Relaxed structures from a DFT study of these cases:
- a Si dangling bond (backed by two Si and one O) with Sb in place of the Si near the interface of La-doped HfO2/SiO2 on Si(001)
- a Si dangling bond (backed by two Si and one O) near the interface of La-doped HfO2/SiO2 on Si(001)

They can include metastable forms and reference structures, such as a clean host or a free molecule. Learned potentials proposed many of the starting structures, and made any amorphous part.

A periodic cell (H3Hf29La4O128SbSi121, charge +2), relaxed in r2SCAN:
286
Lattice="10.8885 0 0 0 10.8885 0 -0.2157 0.2866 38.3443" pbc="T T T"
Si 7.354 1.512 0.099
Si 3.552 9.508 0.25
Si 9.271 3.981 0.443
Si 4.256 4.342 0.413
Si 1.649 7.018 0.405
Si 0.676 0.975 0.544
Si 9.928 10.047 0.456
Si 5.52 2.648 1.466
Si 5.312 8.36 1.503
Si 10.874 8.226 1.626
Si 2.485 0.068 1.736
Si 8.024 5.518 1.682
Si 8.243 0.107 1.785
Si 10.773 2.782 1.796
Si 2.782 5.535 1.824
Si 4.032 1.432 2.896
Si 6.726 9.618 2.934
Si 6.712 4.077 2.988
Si 1.324 4.159 3.044
Si 9.448 6.89 2.957
Si 4.093 6.989 3.056
Si 1.258 9.55 3.125
Si 9.445 1.499 3.213
Si 5.356 0.078 4.331
Si 8.086 8.249 4.339
Si 2.701 2.777 4.364
Si 5.404 5.516 4.374
Si 10.808 5.533 4.367
Si 10.818 0.064 4.485
Si 8.046 2.839 4.498
Si 2.671 8.245 4.465
Si 4.015 4.171 5.725
Si 6.771 6.871 5.735
Si 1.335 1.434 5.768
Si 6.683 1.425 5.764
Si 9.462 4.197 5.772
Si 1.281 6.869 5.759
Si 4.034 9.628 5.761
Si 9.423 9.587 5.758
Si 8.072 0.065 7.119
Si 5.347 2.811 7.132
Si 10.826 2.807 7.115
Si 2.646 5.505 7.117
Si 5.39 8.235 7.107
Si 10.811 8.244 7.126
Si 2.678 0.076 7.157
Si 8.115 5.541 7.156
Si 9.445 1.432 8.457
Si 4.007 1.454 8.508
Si 1.292 4.156 8.479
Si 6.734 4.156 8.481
Si 4.016 6.872 8.461
Si 9.472 6.9 8.504
Si 1.296 9.594 8.49
Si 6.734 9.598 8.481
Si 10.829 0.102 9.843
Si 5.396 0.094 9.851
Si 2.621 2.792 9.869
Si 8.068 2.764 9.855
Si -0.049 5.528 9.851
Si 5.368 5.517 9.856
Si 2.661 8.214 9.861
Si 8.095 8.253 9.86
Si 9.468 4.132 11.138
Si 4 4.134 11.195
Si 1.32 6.841 11.249
Si 6.74 6.879 11.204
Si 4.036 9.616 11.166
Si 9.451 9.648 11.174
Si 6.702 1.437 11.284
Si 1.272 1.453 11.255
Si 8.097 5.435 12.506
Si 10.812 8.281 12.512
Si 10.77 2.846 12.61
Si 2.674 5.421 12.64
Si 5.394 8.285 12.555
Si 2.704 10.963 12.558
Si 8.133 10.98 12.622
Si 5.26 2.785 12.66
Si 9.482 6.824 13.763
Si 6.695 4.156 13.914
Si 4.059 6.875 13.862
Si 1.292 9.647 13.855
Si 9.429 1.509 14.01
Si 6.774 9.61 13.957
Si 3.897 1.42 14.107
Si 1.3 4.055 14.07
Si 0.303 0.454 15.127
Si 7.947 7.916 15.136
Si 2.488 8.063 15.123
Si 0.227 5.849 15.165
Si 5.629 5.789 15.235
Si 5.62 0.293 15.313
Si 7.773 2.63 15.358
Si 1.972 2.168 15.465
O 1.353 6.969 15.539
O 6.699 1.449 15.747
O 6.793 6.88 15.659
O 8.897 8.371 16.372
H 10.768 10.826 16.444
H 5.02 5.222 16.461
O 3.186 8.602 16.477
O 10.491 5.432 16.589
O 8.216 3.426 16.696
O 5.059 10.465 16.653
O 2.019 2.365 17.109
Si 3.795 9.78 17.402
O 2.65 10.856 17.662
Si 8.912 8.315 17.99
Si 8.133 3.965 18.237
Si 10.528 5.624 18.189
Si 1.911 1.248 18.346
O 7.237 5.31 18.355
O 7.421 7.967 18.48
O 9.436 9.747 18.459
O 0.363 0.811 18.605
O 9.888 7.101 18.565
O 9.626 4.394 18.715
O 1.123 5.589 18.811
O 4.309 9.138 18.778
O 7.504 2.785 19.107
O 5.188 6.698 19.096
Si 6.809 6.63 19.211
Si 10.319 10.676 19.469
O 2.588 1.676 19.733
Si 4.276 7.847 19.786
O 5.739 0.956 19.909
Si 2.059 5.765 20.133
O 2.805 7.211 20.052
O 3.224 4.651 20.168
O 0.36 9.563 20.237
Si 6.569 2.263 20.323
O 9.392 0.58 20.485
O 5.593 3.541 20.709
O 7.303 6.68 20.738
O 2.911 9.859 20.882
O 5.133 8.467 21.033
Hf 4.775 10.6 21.123
O 0.582 3.093 21.239
Si 4.281 4.28 21.348
O 1.054 5.651 21.423
O 9.48 4.992 21.544
La 9.939 7.402 21.514
Si 1.438 9.764 21.486
O 8.475 9.186 21.642
Hf 2.112 1.954 21.695
O 7.472 2.083 21.659
Si 0.024 4.396 21.97
O 4.951 5.55 22.093
O 1.097 0.289 22.224
Hf 8.387 0.272 22.172
O 3.931 0.953 22.348
Hf 6.804 8.289 22.341
O 3.452 3.419 22.427
O 1.096 8.527 22.419
O 6.328 10.406 22.421
La 7.351 4.571 22.545
O 7.858 6.801 23.145
O 9.657 0.54 23.599
O -0.046 4.126 23.551
O 2.665 6.799 23.666
O 10.234 7.418 23.775
O 5.302 8.128 23.829
O 1.949 1.986 23.931
Hf 4.505 6.362 23.927
O 5.784 2.611 24.078
Hf 4 1.792 24.228
O 7.584 9.108 24.341
Hf 1.18 7.846 24.435
O 6.235 5.189 24.495
Hf 0.496 0.796 24.601
O 1.377 9.888 24.938
Hf 8.654 7.473 24.986
O 4.175 10.829 25.005
Hf 5.875 9.742 25.246
O 0.824 6.006 25.426
Hf 10.715 4.28 25.526
O 9.008 5.48 25.579
O 10.375 2.157 25.755
Hf 5.981 3.7 25.804
O 4.184 5.829 25.858
O 4.201 2.691 26.184
O 2.261 7.909 26.299
O 9.853 8.465 26.257
O 7.696 3.009 26.43
O 4.813 8.68 26.554
Hf 2.78 9.86 26.55
O 6.665 10.913 26.636
O 1.882 0.871 26.676
O 1.532 3.97 26.815
Hf 2.324 5.909 26.786
O 7.431 7.396 26.826
Hf 5.393 6.869 27.348
Hf 9.152 1.986 27.45
O 6.308 5.049 27.38
O 9.883 4.095 27.539
Hf 8.298 5.443 27.54
O 9.672 10.911 27.736
Hf 3.161 1.986 27.81
O 4.049 10.895 27.941
Hf 8.993 8.788 27.996
O 3.793 5.959 28.29
O 1.079 6.124 28.406
O 1.71 9.562 28.4
Hf 6.137 0.355 28.519
O 9.237 6.801 28.695
O -0.156 2.138 28.816
Hf 0.665 4.055 28.819
O 7.6 1.781 28.951
O 5.023 2.131 29.049
O 7.4 9.614 29.019
O 2.508 3.382 29.157
Hf 0.335 11.056 29.156
O 5.761 7.24 29.288
O 8.025 4.639 29.431
O 10.334 9.16 29.486
O 2.25 0.922 29.569
Hf 1.126 7.739 29.674
O 3.184 8.014 29.828
Hf 3.24 10.039 29.947
Hf 6.685 3.294 30.133
O 5.242 10.222 30.136
Hf 4.116 6.17 30.235
O 5.086 4.432 30.539
Hf 6.451 8.634 30.616
O -0.069 4.636 30.669
Hf 9.074 5.898 30.794
O 2.183 5.747 30.855
O 8.095 7.628 30.884
O -0.171 7.144 31.018
La 3.574 2.356 31.14
O -0.11 0.529 31.171
O 1.467 9.259 31.178
O 6.092 2.013 31.662
O 1.174 2.899 31.748
O 5.107 7.432 31.744
O 7.846 4.271 31.846
Si 1.325 4.672 31.817
O 3.346 10.877 31.852
La 9.751 8.973 31.961
Si 0.047 1.787 32.181
O 9.448 2.351 32.332
O 7.224 9.6 32.453
O 2.914 4.286 32.609
O 9.235 6.567 32.922
Hf 2.272 9.676 33.02
Si 8.468 3.399 33.068
O 0.635 5.231 33.165
Si 6.021 1.972 33.283
Si 4.617 7.434 33.302
O 3.081 7.915 33.339
O 0.537 1.316 33.688
O 4.824 3.042 33.655
O 5.754 0.467 33.825
Si 3.977 4.454 33.807
O 4.79 5.87 33.767
O 7.38 2.55 33.917
Si 10.113 5.627 33.855
O 0.29 9.704 33.874
Si 6.446 9.863 33.852
O 5.476 8.567 34.103
O 9.285 4.257 34.153
O 3.064 10.629 34.602
Si 0.054 11.064 34.756
O 7.377 9.878 35.21
O 9.437 0.526 35.268
O 3.301 4.461 35.264
O 10.48 6.224 35.319
Si 2.616 0.393 35.966
O 2.728 2.01 35.987
O 0.999 10.98 36.082
Si 8.239 10.81 36.193
Si 2.472 3.562 36.291
O 0.926 4.065 36.276
Si 0.095 5.42 36.609
O 7.263 0.986 37.008
O 3.482 10.664 37.225
O 0.99 6.47 37.45
O 8.999 9.943 37.361
O 9.711 5.02 37.523
H 0.798 1.833 37.581
O 3.028 3.838 37.783
O 4.996 5.68 37.984
O 8.032 3.134 38.206
Sb 6.414 7.07 38.157
O 2.429 8.485 38.227

A periodic cell (H3Hf29La4O128SbSi121), relaxed in r2SCAN:
286
Lattice="10.8885 0 0 0 10.8885 0 -0.2157 0.2866 38.3443" pbc="T T T"
Si 7.353 1.511 0.139
Si 3.557 9.497 0.288
Si 4.273 4.331 0.448
Si 1.66 7.016 0.436
Si 9.275 3.964 0.472
Si 9.946 10.039 0.491
Si 0.687 0.961 0.59
Si 5.527 2.639 1.467
Si 5.314 8.355 1.521
Si 0 8.21 1.634
Si 8.035 5.497 1.704
Si 2.497 0.051 1.765
Si 8.256 0.103 1.789
Si 10.777 2.777 1.814
Si 2.796 5.527 1.827
Si 4.042 1.429 2.92
Si 6.711 4.067 3.016
Si 9.454 6.886 2.977
Si 6.737 9.615 2.953
Si 1.331 4.157 3.063
Si 4.094 6.984 3.084
Si 9.449 1.494 3.24
Si 1.257 9.54 3.155
Si 5.366 0.073 4.339
Si 8.09 8.242 4.345
Si 2.707 2.777 4.371
Si 5.404 5.513 4.377
Si 10.816 5.528 4.375
Si 10.819 0.061 4.491
Si 8.05 2.834 4.505
Si 2.675 8.239 4.476
Si 4.02 4.168 5.744
Si 6.776 6.86 5.748
Si 1.343 1.427 5.783
Si 6.689 1.42 5.783
Si 9.47 4.191 5.786
Si 1.286 6.862 5.779
Si 4.042 9.623 5.776
Si 9.427 9.581 5.773
Si 8.079 0.057 7.121
Si 5.352 2.807 7.133
Si 10.833 2.801 7.114
Si 2.651 5.497 7.122
Si 5.397 8.228 7.106
Si 10.814 8.241 7.128
Si 2.688 0.071 7.158
Si 8.124 5.536 7.157
Si 9.452 1.427 8.466
Si 4.012 1.451 8.519
Si 1.296 4.149 8.492
Si 6.74 4.153 8.491
Si 4.023 6.868 8.471
Si 9.477 6.897 8.514
Si 1.302 9.591 8.5
Si 6.739 9.591 8.491
Si -0.051 0.101 9.838
Si 5.401 0.09 9.845
Si 8.072 2.757 9.849
Si -0.044 5.526 9.847
Si 2.626 2.788 9.868
Si 5.377 5.516 9.851
Si 2.665 8.208 9.856
Si 8.1 8.249 9.857
Si 9.471 4.128 11.138
Si 4.005 4.136 11.198
Si 6.747 6.877 11.214
Si 4.041 9.611 11.167
Si 9.459 9.646 11.177
Si 1.28 1.448 11.265
Si 6.707 1.432 11.287
Si 1.323 6.84 11.255
Si 8.106 5.432 12.495
Si -0.067 8.283 12.5
Si 5.397 8.284 12.547
Si 5.267 2.783 12.643
Si 10.774 2.844 12.6
Si 2.678 5.421 12.628
Si 2.71 10.956 12.551
Si 8.137 10.977 12.609
Si 9.49 6.827 13.761
Si 6.703 4.15 13.91
Si 4.058 6.879 13.866
Si 1.306 9.638 13.863
Si 9.431 1.508 14.007
Si 6.774 9.613 13.96
Si 3.907 1.415 14.104
Si 1.3 4.058 14.072
Si 0.315 0.463 15.106
Si 0.232 5.848 15.141
Si 7.945 7.914 15.107
Si 2.489 8.052 15.123
Si 5.639 5.788 15.208
Si 5.621 0.298 15.297
Si 7.774 2.62 15.333
Si 1.985 2.17 15.435
O 1.356 6.96 15.574
O 6.803 6.875 15.669
O 6.7 1.447 15.77
H 5.033 5.22 16.439
O 8.883 8.374 16.371
H -0.09 10.851 16.437
O 3.188 8.58 16.502
O 10.475 5.438 16.577
O 8.22 3.414 16.694
O 5.052 10.477 16.657
O 2.028 2.35 17.105
Si 3.799 9.775 17.389
O 2.641 10.828 17.703
Si 8.907 8.315 17.972
Si 8.14 3.962 18.214
Si 10.52 5.63 18.162
Si 1.913 1.246 18.328
O 7.238 5.304 18.367
O 7.425 7.972 18.508
O 9.429 9.742 18.47
O 0.365 0.819 18.634
O 9.882 7.106 18.574
O 9.623 4.406 18.72
O 1.111 5.597 18.805
O 4.32 9.158 18.795
O 7.515 2.795 19.117
O 5.19 6.694 19.099
Si 6.812 6.626 19.206
Si 10.309 10.679 19.463
O 2.585 1.679 19.729
Si 4.276 7.847 19.769
O 5.73 0.969 19.904
O 2.803 7.217 20.044
Si 2.052 5.773 20.112
O 3.213 4.654 20.155
Si 6.566 2.273 20.31
O 0.334 9.566 20.262
O 9.375 0.577 20.484
O 5.589 3.553 20.702
O 7.29 6.671 20.748
O 2.884 9.875 20.893
O 5.112 8.46 21.04
Hf 4.759 10.593 21.088
O 0.583 3.095 21.258
Si 4.268 4.285 21.332
O 1.058 5.659 21.417
La 9.932 7.405 21.486
Si 1.417 9.773 21.5
O 9.486 4.996 21.58
Hf 2.118 1.947 21.674
O 7.455 2.089 21.659
O 8.469 9.179 21.657
Si 0.041 4.408 21.981
O 4.922 5.557 22.088
O 1.081 0.297 22.248
Hf 8.367 0.275 22.159
O 3.933 0.94 22.345
Hf 6.788 8.289 22.334
O 3.449 3.411 22.41
O 1.084 8.536 22.437
O 6.316 10.399 22.392
La 7.332 4.585 22.511
O 7.828 6.798 23.157
O 9.633 0.55 23.593
O 0 4.146 23.566
O 2.642 6.799 23.698
O 10.217 7.41 23.766
O 5.291 8.125 23.837
O 1.956 1.985 23.939
Hf 4.488 6.361 23.927
O 5.788 2.578 24.081
Hf 3.998 1.772 24.219
O 7.571 9.11 24.348
Hf 1.152 7.857 24.449
O 6.204 5.165 24.478
Hf 0.483 0.8 24.57
Hf 8.644 7.47 24.98
O 1.358 9.902 24.952
O 4.169 10.816 25.017
Hf 5.868 9.728 25.263
Hf 10.713 4.287 25.532
O 0.792 6.031 25.46
O 8.992 5.474 25.582
O 10.382 2.158 25.75
Hf 5.989 3.677 25.793
O 4.176 5.847 25.865
O 4.206 2.684 26.186
O 2.247 7.923 26.308
O 9.851 8.463 26.251
O 7.698 2.975 26.417
O 4.808 8.67 26.572
Hf 2.775 9.868 26.565
O 1.89 0.873 26.707
O 6.665 10.896 26.651
O 1.526 3.987 26.813
Hf 2.317 5.925 26.792
O 7.428 7.399 26.829
Hf 9.158 1.981 27.447
O 6.316 5.041 27.364
Hf 5.392 6.859 27.356
O 9.877 4.094 27.546
Hf 8.302 5.453 27.551
O 9.677 10.908 27.738
Hf 3.18 1.98 27.824
Hf 8.999 8.79 27.998
O 4.06 10.89 27.952
O 3.793 5.952 28.298
O 1.083 6.128 28.419
O 1.715 9.562 28.414
Hf 6.143 0.347 28.534
O 9.243 6.81 28.695
O -0.148 2.138 28.814
Hf 0.671 4.055 28.822
O 7.607 1.782 28.953
O 7.408 9.609 29.033
O 5.032 2.125 29.058
O 2.511 3.38 29.158
Hf 0.344 11.057 29.161
O 5.768 7.233 29.296
O 8.021 4.649 29.439
O 10.339 9.16 29.49
O 2.259 0.92 29.582
Hf 1.129 7.743 29.693
O 3.19 8.009 29.831
Hf 3.241 10.035 29.972
Hf 6.691 3.291 30.143
O 5.247 10.214 30.15
Hf 4.119 6.168 30.246
O 5.091 4.428 30.54
Hf 6.457 8.627 30.634
O -0.066 4.636 30.667
Hf 9.079 5.891 30.819
O 2.186 5.744 30.863
O 8.1 7.619 30.892
O -0.169 7.145 31.032
O -0.111 0.526 31.166
La 3.576 2.352 31.161
O 1.48 9.26 31.187
O 6.099 2.004 31.66
O 1.171 2.894 31.744
O 5.109 7.429 31.749
Si 1.331 4.666 31.827
O 7.847 4.264 31.851
O 3.346 10.884 31.866
La 9.756 8.97 31.988
Si 0.046 1.78 32.184
O 9.444 2.345 32.316
O 7.235 9.588 32.463
O 2.913 4.276 32.612
O 9.239 6.546 32.93
Si 8.472 3.387 33.072
Hf 2.281 9.684 33.056
O 0.635 5.228 33.166
Si 6.022 1.959 33.285
Si 4.621 7.428 33.313
O 3.087 7.916 33.343
O 4.822 3.031 33.634
O 0.534 1.307 33.682
O 5.755 0.453 33.813
Si 3.973 4.442 33.821
O 4.787 5.858 33.753
O 7.38 2.541 33.914
Si 10.12 5.614 33.88
O 0.293 9.706 33.872
Si 6.463 9.855 33.874
O 5.487 8.559 34.103
O 9.296 4.237 34.151
O 3.062 10.627 34.623
Si 0.046 11.065 34.771
O 7.389 9.883 35.219
O 9.425 0.525 35.251
O 3.309 4.447 35.27
O 10.479 6.211 35.334
Si 2.617 0.392 36.002
O 2.723 2.009 35.97
O 0.996 10.976 36.08
Si 8.243 10.818 36.228
Si 2.477 3.558 36.321
O 0.937 4.075 36.269
Si 0.1 5.421 36.646
O 7.259 0.987 37.017
O 3.478 10.659 37.243
O 9.034 9.955 37.362
O 9.716 5.003 37.535
O 0.995 6.481 37.456
H 0.817 1.806 37.619
O 3.04 3.828 37.794
O 4.995 5.664 37.975
O 8.044 3.123 38.198
Sb 6.414 7.055 38.211
O 2.43 8.484 38.221

A periodic cell (H3Hf29La4O128SbSi121), relaxed in HSE06:
286
Lattice="10.8885 0 0 0 10.8885 0 -0.2157 0.2866 38.3443" pbc="T T T"
Si 7.356 1.51 0.16
Si 3.553 9.489 0.304
Si 9.273 3.962 0.482
Si 4.285 4.331 0.467
Si 1.653 7.016 0.456
Si 9.942 10.036 0.522
Si 0.682 0.95 0.62
Si 5.534 2.636 1.483
Si 5.31 8.35 1.535
Si 8.036 5.496 1.717
Si 0.002 8.212 1.659
Si 2.499 0.045 1.783
Si 8.254 0.104 1.81
Si 10.772 2.774 1.828
Si 2.795 5.523 1.837
Si 4.044 1.427 2.929
Si 6.714 4.066 3.027
Si 9.454 6.884 2.989
Si 6.731 9.613 2.963
Si 1.331 4.154 3.071
Si 4.09 6.982 3.094
Si 1.258 9.54 3.172
Si 9.447 1.495 3.255
Si 5.364 0.072 4.345
Si 8.088 8.241 4.349
Si 2.707 2.775 4.375
Si 5.404 5.511 4.38
Si 10.816 5.526 4.38
Si 10.819 0.063 4.498
Si 8.049 2.834 4.516
Si 2.675 8.236 4.485
Si 4.019 4.168 5.742
Si 6.775 6.86 5.748
Si 1.344 1.428 5.785
Si 6.687 1.419 5.785
Si 9.471 4.192 5.789
Si 1.285 6.86 5.781
Si 4.042 9.622 5.779
Si 9.425 9.581 5.773
Si 8.079 0.057 7.118
Si 5.351 2.808 7.129
Si 10.834 2.801 7.111
Si 2.651 5.496 7.118
Si 5.397 8.228 7.102
Si 10.814 8.242 7.122
Si 2.688 0.072 7.156
Si 8.124 5.537 7.154
Si 9.452 1.427 8.458
Si 4.011 1.453 8.511
Si 1.296 4.15 8.484
Si 6.74 4.154 8.482
Si 4.023 6.868 8.462
Si 9.476 6.9 8.506
Si 1.301 9.591 8.491
Si 6.738 9.592 8.482
Si -0.05 0.103 9.825
Si 5.402 0.093 9.831
Si 8.072 2.759 9.835
Si -0.044 5.529 9.832
Si 5.379 5.517 9.838
Si 2.664 8.209 9.842
Si 8.1 8.251 9.845
Si 2.625 2.789 9.856
Si 9.471 4.131 11.118
Si 4.041 9.614 11.146
Si 1.279 1.45 11.25
Si 4.006 4.138 11.179
Si 1.322 6.841 11.237
Si 6.748 6.878 11.197
Si 9.459 9.648 11.159
Si 6.706 1.434 11.27
Si 8.108 5.434 12.473
Si -0.07 8.284 12.477
Si 5.397 8.289 12.521
Si 2.712 10.959 12.527
Si 8.14 0.093 12.586
Si 5.264 2.784 12.619
Si 10.774 2.849 12.577
Si 2.678 5.424 12.604
Si 9.491 6.828 13.739
Si 4.055 6.886 13.835
Si 1.303 9.643 13.831
Si 6.7 4.153 13.88
Si 6.775 9.617 13.929
Si 9.429 1.516 13.98
Si 1.304 4.059 14.042
Si 3.908 1.417 14.078
Si 0.32 0.473 15.068
Si 0.241 5.849 15.113
Si 7.939 7.916 15.074
Si 2.486 8.061 15.09
Si 5.633 5.792 15.17
Si 5.624 0.299 15.266
Si 7.769 2.625 15.304
Si 1.989 2.173 15.402
O 1.36 6.965 15.533
O 6.794 6.88 15.623
O 6.7 1.45 15.734
O 8.865 8.369 16.344
H 5.029 5.226 16.402
H -0.085 10.863 16.398
O 3.178 8.599 16.466
O 10.5 5.431 16.55
O 5.058 10.469 16.62
O 8.208 3.427 16.66
O 2.03 2.351 17.071
Si 3.803 9.78 17.357
O 2.666 10.847 17.678
Si 8.916 8.309 17.942
Si 10.526 5.629 18.132
Si 8.134 3.972 18.179
Si 1.919 1.253 18.299
O 7.243 5.316 18.353
O 9.455 9.732 18.425
O 9.89 7.102 18.536
O 7.445 7.977 18.506
O 0.377 0.806 18.596
O 9.619 4.41 18.684
O 1.112 5.598 18.785
O 4.319 9.158 18.76
O 7.499 2.807 19.074
O 5.203 6.71 19.084
Si 6.821 6.636 19.195
Si 10.318 10.673 19.424
O 2.568 1.69 19.708
Si 4.282 7.858 19.747
O 5.703 1.008 19.892
O 2.813 7.22 20.012
O 3.212 4.661 20.133
Si 2.055 5.782 20.086
O 0.331 9.57 20.246
Si 6.559 2.301 20.279
O 9.366 0.57 20.426
O 5.602 3.593 20.676
O 7.292 6.672 20.738
O 2.883 9.881 20.866
O 5.116 8.48 21.014
Hf 4.754 10.608 21.066
O 0.588 3.111 21.269
Si 4.269 4.302 21.306
O 1.064 5.676 21.391
La 9.943 7.424 21.499
Si 1.419 9.782 21.476
O 7.461 2.119 21.615
O 9.502 5.022 21.595
Hf 2.125 1.958 21.661
O 8.484 9.184 21.666
Si 0.057 4.43 21.983
Hf 8.368 0.296 22.108
O 4.905 5.577 22.065
O 1.081 0.304 22.22
Hf 6.787 8.315 22.334
O 6.337 10.414 22.33
O 3.919 0.921 22.351
O 3.472 3.405 22.374
La 7.325 4.636 22.445
O 1.089 8.551 22.421
O 7.816 6.811 23.158
O 9.623 0.581 23.548
O 0.035 4.178 23.567
O 2.643 6.815 23.701
O 10.213 7.457 23.765
O 5.288 8.132 23.827
O 1.958 1.982 23.918
Hf 4.485 6.367 23.92
O 5.794 2.478 24.112
Hf 3.991 1.733 24.236
O 7.552 9.112 24.349
O 6.162 5.1 24.422
Hf 1.157 7.88 24.441
Hf 0.463 0.813 24.527
Hf 8.643 7.483 24.983
O 1.339 9.93 24.955
O 4.167 10.787 25.038
Hf 5.868 9.71 25.301
Hf 10.721 4.308 25.531
O 0.784 6.063 25.458
O 8.997 5.489 25.584
O 10.395 2.161 25.742
Hf 6.013 3.636 25.767
O 4.174 5.896 25.863
O 4.22 2.679 26.194
O 2.229 7.953 26.3
O 9.82 8.484 26.264
O 7.726 2.977 26.421
O 4.805 8.656 26.593
Hf 2.771 9.886 26.578
O 1.93 0.881 26.728
O 6.665 10.879 26.681
O 1.519 4.034 26.807
Hf 2.314 5.96 26.788
O 7.42 7.391 26.825
O 6.315 5.032 27.325
Hf 5.393 6.847 27.364
Hf 9.179 1.985 27.454
O 9.885 4.098 27.547
Hf 8.297 5.444 27.545
Hf 3.22 1.965 27.849
O 9.684 10.915 27.769
Hf 9.002 8.789 28.023
O 4.075 10.872 27.979
O 3.789 5.961 28.299
O 1.093 6.146 28.425
O 1.727 9.566 28.442
Hf 6.159 0.331 28.565
O 9.231 6.804 28.696
O -0.128 2.143 28.81
Hf 0.691 4.065 28.811
O 7.612 1.783 28.959
O 5.041 2.104 29.085
O 7.414 9.595 29.061
O 2.521 3.369 29.151
Hf 0.351 11.063 29.186
O 5.771 7.215 29.313
O 8.01 4.65 29.436
O 10.351 9.159 29.504
O 2.274 0.918 29.601
Hf 1.138 7.751 29.709
O 3.193 8.003 29.866
Hf 3.249 10.033 29.992
Hf 6.694 3.286 30.155
Hf 4.122 6.16 30.249
O 5.258 10.19 30.172
O 5.089 4.415 30.539
O -0.055 4.626 30.665
Hf 6.462 8.604 30.657
Hf 9.09 5.885 30.811
O 2.195 5.712 30.868
O 8.112 7.612 30.908
O -0.165 7.136 31.029
O -0.114 0.532 31.182
La 3.573 2.358 31.172
O 1.483 9.261 31.208
O 6.089 2.008 31.673
O 1.172 2.885 31.764
O 7.858 4.256 31.845
Si 1.327 4.652 31.831
O 5.115 7.405 31.769
O 3.345 10.891 31.877
La 9.767 8.943 32.004
Si 0.043 1.777 32.204
O 9.446 2.346 32.338
O 7.258 9.568 32.49
O 2.912 4.262 32.628
O 9.256 6.553 32.936
Si 8.469 3.391 33.078
Hf 2.287 9.691 33.073
O 0.629 5.215 33.166
Si 6.021 1.955 33.295
Si 4.627 7.419 33.332
O 3.104 7.93 33.361
O 4.818 3.02 33.649
O 0.522 1.297 33.699
O 5.778 0.444 33.816
Si 3.969 4.43 33.837
O 4.775 5.85 33.776
O 7.374 2.552 33.917
Si 10.122 5.612 33.886
O 0.294 9.701 33.882
Si 6.48 9.844 33.892
O 5.504 8.547 34.113
O 9.282 4.249 34.155
O 3.054 10.641 34.641
Si 0.041 11.053 34.785
O 9.423 0.501 35.273
O 3.305 4.428 35.283
O 10.488 6.199 35.341
O 7.383 9.876 35.251
Si 2.606 0.389 36.024
O 2.71 2.003 36.013
O 0.989 10.969 36.093
Si 2.48 3.556 36.347
O 0.946 4.082 36.309
Si 8.242 10.809 36.257
Si 0.097 5.422 36.664
O 7.263 0.982 37.044
O 3.466 10.647 37.259
O 9.031 9.953 37.396
O 9.711 4.996 37.544
O 0.966 6.496 37.479
H 0.805 1.784 37.644
O 3.061 3.83 37.81
O 5.008 5.666 38.005
O 8.039 3.123 38.218
Sb 6.415 7.055 38.24
O 2.429 8.477 38.245
